First-principles data

Ba2Sn3O8 in C2/m, +1.5% biaxial strain in the (001) plane by r2SCAN+D3(BJ)-ATM → strain energy E_s 2.923 meV/atom, mean in-plane stress σ_∥ (positive = tensile) 1.907 GPa
Hf2N2S in P-3m1, No. 164, +2.25% uniaxial strain along [0001], other dimensions held by N12 → strain energy E_s 5.431 meV/atom, uniaxial tensile stress (negative in compression) 6.039 GPa
Cs2KCo3Se6 in C2/m, No. 12, +2.4% biaxial strain in the (100) plane, other dimensions held by r²SCAN → strain energy E_s 9.992 meV/atom, mean in-plane stress σ_∥ (positive = tensile) 2.741 GPa
Ba2ReH7 in Cm, -0.8% biaxial strain in the (001) plane by PBEsol → strain energy E_s 0.411 meV/atom, mean in-plane stress σ_∥ (positive = tensile) -0.592 GPa
trigonal silver dicyanamide in P3_121, No. 152, +6.75% shear strain between [0001] and [11-20] by PBEsol → strain energy E_s 0.376 meV/atom, τ_shear 0.122 GPa
KBiO2 in C2/c, No. 15, +3% biaxial strain in the (010) plane by PET-MAD-S 1.6+D3(BJ) (machine-learned potential) → strain energy E_s 10.44 meV/atom, mean in-plane stress σ_∥ (positive = tensile) 2.944 GPa
ScNiAs in F-43m, -1.5% biaxial strain in the (001) plane by PBEsol → strain energy E_s 5.825 meV/atom, mean in-plane stress σ_∥ (positive = tensile) -3.856 GPa
GaAl4N2P3 in I-4m2, No. 119, -3.6% biaxial strain in the (001) plane, other dimensions held by PBEsol → strain energy E_s 37.70 meV/atom, mean in-plane stress σ_∥ (positive = tensile) -11.47 GPa
hcp elemental silver, +6.75% shear strain between [0001] and [11-20] by EAM (force field) → strain energy E_s 7.356 meV/atom, τ_shear 2.003 GPa
L21 TaFe2Al, +0.8% biaxial strain in the (110) plane by MS2 → strain energy E_s 1.151 meV/atom, mean in-plane stress σ_∥ (positive = tensile) 3.924 GPa
pseudobrookite-type aluminium titanate, -2.4% uniaxial strain along [010] by r²SCAN → strain energy E_s 5.466 meV/atom, uniaxial tensile stress (negative in compression) -7.182 GPa
Mg4Mn4Si3Ge in I4mm, +1% uniaxial strain along [110] by PET-OMat-S (machine-learned potential) (remark: not the ground state) → strain energy E_s 0.456 meV/atom, uniaxial tensile stress (negative in compression) 0.932 GPa
GaAl7N8 in Cmmm, No. 65, -2% biaxial strain in the (001) plane by PBEsol → strain energy E_s 14.77 meV/atom, mean in-plane stress σ_∥ (positive = tensile) -14.31 GPa
Na2LiTaS4 in P-42m, No. 111, +1% uniaxial strain along [100] by r²SCAN → strain energy E_s 0.279 meV/atom, uniaxial tensile stress (negative in compression) 0.245 GPa
Sr6Bi3IBr2 in C2/m, No. 12, +4.5% biaxial strain in the (001) plane by PBEsol → strain energy E_s 18.16 meV/atom, mean in-plane stress σ_∥ (positive = tensile) 1.616 GPa
BaCO3 in R3m, +1% biaxial strain in the (0001) plane by WC → strain energy E_s 0.883 meV/atom, mean in-plane stress σ_∥ (positive = tensile) 0.957 GPa
PdCu4 in I4/m, No. 87, +0.75% uniaxial strain along [001] by MACE-MPA-0 (machine-learned potential) → strain energy E_s 0.159 meV/atom, uniaxial tensile stress (negative in compression) 0.539 GPa
Cd4S2SeTe in R3m, +0.75% uniaxial strain along [1-100] by Stillinger-Weber (force field) → strain energy E_s 0.363 meV/atom, uniaxial tensile stress (negative in compression) 0.560 GPa
Mg2Cd2HgSeTe4 in Cm, No. 8, -2% biaxial strain in the (010) plane by PET-MAD-S 1.6+D3(BJ) (machine-learned potential) → strain energy E_s 4.942 meV/atom, mean in-plane stress σ_∥ (positive = tensile) -1.231 GPa
Ga4Al2P3As3 in P-4m2, No. 115, +4.5% uniaxial strain along [100], other dimensions held by PBEsol → strain energy E_s 18.56 meV/atom, uniaxial tensile stress (negative in compression) 5.916 GPa
B2NP in P-4m2, +3% biaxial strain in the (110) plane by GFN1-xTB (tight binding) → strain energy E_s 23.14 meV/atom, mean in-plane stress σ_∥ (positive = tensile) 13.54 GPa
BeZnTe2 in Pmn21, +1.2% uniaxial strain along [001] by r²SCAN → strain energy E_s 0.691 meV/atom, uniaxial tensile stress (negative in compression) 0.730 GPa
Ta4Mo in R-3m, No. 166, +1.5% uniaxial strain along [11-20] by EAM (force field) → strain energy E_s 2.641 meV/atom, uniaxial tensile stress (negative in compression) 3.260 GPa
Mg3Cd3Se2Te4 in P3m1, No. 156, +0.5% biaxial strain in the (0001) plane by r²SCAN → strain energy E_s 0.364 meV/atom, mean in-plane stress σ_∥ (positive = tensile) 0.361 GPa